Simulation summary

InGaAs2(112) (P-4m2) [zincblende (110)] grown on AlInP2(100) (P-4m2) [zincblende (110)], lattice match 3
functional: r²SCAN+rVV10 with HSE06 band edges
remark: not checked against measurements
valence-band edge of InGaAs2 above that of AlInP2: 0.80 eV
conduction-band edge of InGaAs2 above that of AlInP2: -0.83 eV

monolayer GaSe on a Ti(10-11) electrode
functional: r²SCAN+rVV10
remark: the sheet didn't stay whole
unrelaxed work of separation W_sep: 4.593 J/m2
interlayer distance: 1.825 Å
contact work function: 4.264 eV
shift of the vacuum level caused by the 2D overlayer: 0.717 eV